Calculations on the In vacancy (VIn) in c-indium oxide (charge 0, spin 1/2, on the In site with 6 O at a mean 2.19 Å, about C2 symmetry, nucleus: In with 6 O at 2.11 to 2.22 Å, 4.83 Å from the atom with the most spin, mean of 2 alike) with r2SCAN on HSE06 geometries yield a ¹¹⁵In nuclear quadrupole coupling constant of -111 MHz and an integrated spin magnetization in the atom's Voronoi volume of 0.001 electrons.